DFT results

1. Ga segregated at the Σ3 (111)[1-10] symmetric tilt grain boundary in fcc Cu, X_Cu substitutional at the GB, distance to GB plane 2.1 Å, one X atom per 0.66 nm²: r²SCAN (remark: this method missed its lab check) segregation energy from a substitutional site in bulk Cu (negative if bound) 0.02 eV